First-principles data

formula & system & functional & bond length from Ta to the ligand's carboxyl O [Å] & shortest bond length from Ta to hydroxide [Å] & longest bond length from Ta to hydroxide [Å] & bond length from Ta to water [Å] \\
\hline
aqueous [Ta(C2H3O2)(OH)4(H2O)] & octahedral, singlet, ligand bound by 1 carboxyl O; ligand, in any protonation state: acetate & B3LYP-D4/C-PCM with no outer waters & 2.101 & 1.921 & 1.949 & 2.272 \\